First-principles data

NiAs-type MgTe was studied in hybrid DFT (HSE06), where its calculated band gap equals 1.50 eV. When MgTe (phase not stated) is measured, the band gap is 3.49 eV.
cubic BiB₂AsO₆ (space group P2₁3, #198) was studied in DD-r2SCANH with spin-orbit coupling, where its calculated band gap equals 5.76 eV.
Within hybrid DFT (HSE06), trigonal TeSe₃ (space group P3₁21, #152) is found to have a calculated band gap of 1.27 eV.
monoclinic InAlF₄ (indium aluminum fluoride) (space group C2/c, #15) was studied in DFT (r2SCAN), where its calculated band gap equals 2.80 eV.
Within DFT (r2SCAN), CaWO4 (space group I41/a) is found to have a calculated band gap of 4.58 eV.
Rb3La3Ta5ReO21 (space group P1) was studied in r2SCANh, where its calculated band gap equals 1.78 eV.
Within DFT (r2SCAN), monoclinic BiSn₂Co₃VTaTi (space group Cm, #8) is found to have a calculated band gap of 1.06 eV.
Within hybrid DFT (HSE06), MgSe (space group Cmc21) is found to have a calculated band gap of 2.99 eV. Measurements on MgSe (zinc blende, F-43m) find a band gap of 4.05 eV (300 K).